* surface step MeCp* → cyclo[C(CH2)CHCHCHCH]* + H* on Rh(100): rev-vdW-DF2 (remark: this method missed its lab check) E_TS − E_IS, with the adsorbed reactant as initial state 0.34 eV